Simulation summary

1. ordered Ga0.5Al0.5P (P3m1, trigonal), +1.6% uniaxial strain along [0001], other dimensions held: GFN1-xTB (tight binding) (remark: without LO-TO splitting) highest zone-center phonon 362 cm-1
2. Sr2NBr (R-3m, rhombohedral), on the lattice of Ba2NBr: DFT-PBEsol (remark: without LO-TO splitting) highest zone-center phonon 314 cm-1
3. Al2GaScO6 (R3, rhombohedral): SevenNet-0 (machine-learned potential) (remark: without LO-TO splitting) highest zone-center phonon 682 cm-1
4. cubic Rb2S: PET-MAD-S 1.6 (machine-learned potential) (remark: without LO-TO splitting) highest zone-center phonon 147 cm-1